Calculated properties

crystal, space group, system, method, remark, result, expt.
ruthenium metal (Ru), "Fm3̄m, cubic", -, DFT (PBEsol), -, Poisson's ratio (Hill average) 0.251; longitudinal speed of sound in a polycrystal 7.002 km/s; transverse speed of sound in a polycrystal 4.036 km/s; elastic Debye temperature 562.3 K, "Ru (P63/mmc): Debye temperature = 600 K (0 K); Ru (hcp, P63/mmc): Poisson's ratio = 0.25, longitudinal speed of sound = 6530 m/s (293 K), transverse speed of sound = 3740 m/s"
NaCl-type strontium sulphide, -, -, SevenNet-l3i5+D3(BJ) (machine-learned potential), -, shear modulus (Hill average) 28.45 GPa; Young's modulus (Hill average) 72.32 GPa; elastic constant C11 113.6 GPa; elastic constant C12 22.12 GPa; elastic constant C44 20.50 GPa; Poisson's ratio (Hill average) 0.271, -
Al2 Hg1 Sn1, "Cm, monoclinic", -, MACE-MPA-0 (machine-learned potential), doubtful, lowest optical phonon at the zone centre (negative if imaginary) 28.74 cm⁻¹, -
Si2 Ta1 Ti1, "Pmmm, orthorhombic", -, PET-OMat-S (machine-learned potential), without LO-TO splitting, top optical phonon 389 cm⁻¹, -
Al12 Sc1 Ti3, "P4mm, tetragonal", -, DFT (PBE), -, density of states within about 0.4 eV of the Fermi level 0.356 states/eV per atom, -
I1 P1 Zn2, "P3m1, trigonal", -, PBEsol+D3(BJ), -, energy of formation -0.33 eV per atom, -
Cl5 K3 Rb2, "C2/m, monoclinic", biaxially strained by +2.4% in the (010) plane, DFT (PBEsol), -, longest distance from Rb to its first shell of neighbours 3.443 Å; strain normal to the (010) plane -1.897 %, -
PdAs, Cmc21, -, vdW-DF2, -, density of states within about 0.4 eV of the Fermi level 0.540 states/eV per atom, -